Calculated properties

When the (110) surface of WIr5Al4 (space group P4/mmm) (6.2 Å film) is calculated with r²SCAN+D3(BJ)-ATM, the workfunction is 5.00 eV.
We ran DFT-PBEsol on RhOsSrBaO6 (space group R3) and found that its net magnetization is 0.27 μ_B/atom.
We ran DFT-PBEsol on Ca2Pd4InSb3 (space group P-4m2) and found that its DOS near E_F (about ±0.4 eV) is 0.488 states/eV per atom.
When V2SrBa2O8 (space group R-3m) is calculated with DFT-HSE06, the computed band gap E_g is 5.45 eV.
When substitutional Co on the Mn site (CoMn) in MnRb3H5 (space group I4/mcm) (substitution level 1/4) is calculated with DFT-HSE06 (remark: not the ground state), the computed widest band gap in the vicinity of the Fermi level is 3.379 eV, the computed energy gap between occupied and unoccupied states is 3.379 eV, the net spin magnetisation per cell is 18 Bohr magnetons and the maximum site-projected spin moment is 4.392 Bohr magnetons.
When a neutral V vacancy in Ti2V2C3N (space group R-3m) (32-atom cell) is calculated with DFT-r2SCAN, the mean outward displacement of first-shell atoms from the defect site is 0.028 Å and the largest host-atom relaxation distance is 0.076 Å.
When Sn4Ni2Co (space group C2/m) is calculated with DFT (LDA) (remark: doubtful: it includes the strain energy of another functional's geometry), the formation energy is -0.09 eV atom⁻¹.
When Y2Ta2C3 (space group C2/m) is calculated with r²SCAN+D3(BJ) (remark: doubtful: it includes the strain energy of another functional's geometry), the formation energy is -0.67 eV atom⁻¹.
When cabriite (SnCuPd2) is calculated with DFT-PBEsol, the DOS near E_F (about ±0.4 eV) is 0.455 states/eV per atom.
We ran r²SCAN+rVV10+SOC on substitutional Ga on the Zn site (GaZn) in Zn2Pt3Ti2 (space group R-3m) (substitution level 1/8) and found that its substitution energy is -0.05 eV.
When Sn substituting for P (site 1 of 2) in ZnP2 (space group Pna21) (1 in 16) is calculated with DFT (LDA) (remark: doubtful), the net spin magnetisation per cell is 0.000 Bohr magnetons and the maximum site-projected spin moment is 0.000 Bohr magnetons.
We ran DFT-r2SCAN on a neutral As-site vacancy (VAs) (site 1 of 6) in Al3InPAs3 (space group Pm) (vs. pure elements, 32 atoms/cell) and found that its formation energy is 3.47 eV.
We ran DFT-r2SCAN on CoFeVTi (space group F-43m) and found that its average volume per atom is 12.6 Å^3/atom.
When a neutral Ta vacancy in TaNb2W4Mo (space group Pmmm) (32-atom cell) is calculated with DFT-PBEsol, the DOS near E_F (about ±0.4 eV) is 0.625 states/eV per atom.
When a (10-11) thin film of AuRh2Y4 (ca. 12 Å thick, in the ordered crystal's own setting) is calculated with DFT-PBEsol, the workfunction is 3.00 eV.
When IrRh2Zn (space group I4/mmm) is calculated with DFT-r2SCAN, the DOS near E_F (about ±0.4 eV) is 0.765 states/eV per atom.
When substitutional Ba on the Ca site (BaCa) in antiperovskite SnCa3O (substitution level 1/21) is calculated with HSE12+SOC, the computed widest band gap in the vicinity of the Fermi level is 0.249 eV and the computed energy gap between occupied and unoccupied states is 0.249 eV.
We ran DFT-HSE06 on NiMgP (space group P63/mmc) and found that its DOS near E_F (about ±0.4 eV) is 0.414 states/eV per atom.
We ran DFT (LDA) on a neutral N-site vacancy (VN) in Al2Y6N (space group Fm-3m) (vs. pure elements, 36 atoms/cell) (remark: doubtful: it includes the strain energy of another functional's geometry) and found that its formation energy is 4.84 eV.
When Nb7Ru (space group I4/mmm) is calculated with r²SCAN+D3(BJ)+SOC, the DOS near E_F (about ±0.4 eV) is 0.860 states/eV per atom.
We ran r²SCAN+rVV10 on a neutral O interstitial in Ca2PbI6 (space group P-31m) (27-atom cell) and found that its computed widest band gap in the vicinity of the Fermi level is 2.329 eV and its computed energy gap between occupied and unoccupied states is 2.329 eV.
We ran TPSS on Na6AsPS8 (space group Pm) (remark: doubtful: it includes the strain energy of another functional's geometry) and found that its formation energy is -0.82 eV atom⁻¹.
When Au3CuAg2I8 (space group C2) is calculated with DFT-HSE06, the DOS near E_F (about ±0.4 eV) is 0.548 states/eV per atom.
We ran DFT-r2SCAN on the (101) Pt5MoV4 surface (space group P4/mmm) (thickness t = 10.6 Å) (remark: doubtful: the cell isn't fully relaxed) and found that its net magnetization is 0.36 μ_B/atom.
When Al6FeSi2 (space group P-62m) is calculated with DFT-PBEsol, the DOS near E_F (about ±0.2 eV) is 0.314 states/eV per atom, the G_H is 61.87 GPa, the isotropic Young's modulus in the Voigt–Reuss–Hill (VRH) scheme is 154.8 GPa, the C11 is 205.7 GPa, the C12 is 67.95 GPa and the C13 is 60.08 GPa.
When Pd substituting for Ir (site 1 of 3) in Ru5Ir3AgCu (space group P3m1) (11.1% Pd) is calculated with PBEsol+DMFT, the maximum long-time d-shell magnetic moment in the paramagnetic phase is 0.441 Bohr magnetons and the maximum short-time (τ = 0) d-shell moment is 1.610 Bohr magnetons.
When the (11-20) InAu3Sc4 surface (space group R-3m) (thickness t = 12.0 Å) is calculated with r²SCAN+SOC, the DOS near E_F (about ±0.2 eV) is 0.739 states/eV per atom.
When the (110) Au2Pd8Te surface (space group C2/m) (thickness t = 3.9 Å) is calculated with DFT-HSE06 (remark: doubtful: it includes the strain energy of another functional's geometry), the surface formation energy is 1.32 J/m^2.
We ran vdW-DF-cx on Bi substituting for Sn in SnSi4 (space group C2/m) (1 in 6) and found that its computed widest band gap in the vicinity of the Fermi level is 0.221 eV and its computed energy gap between occupied and unoccupied states is 0.000 eV.
We ran DFT-PBEsol on Ta2NbW5 (space group P2/m) and found that its bulk elastic modulus is 276 GPa.
We ran HSE06+D3 on Te4O6ClF3 (space group P1) and found that its average volume per atom is 16.8 Å^3/atom.
We ran DFT-r2SCAN on Mn substituting for V in VNi3Se4 (space group P-43m) (1 in 4) (remark: doubtful: the cells may be in different spin or electronic states, so their differences needn't come from the stated change) and found that its DOS near E_F (about ±0.4 eV) is 0.677 states/eV per atom.